{"formula": "CaZnHf2O4F4", "sg": "Cm", "xc": "SevenNet-0 (machine-learned potential)", "average volume per atom [A^3/atom]": 12.2}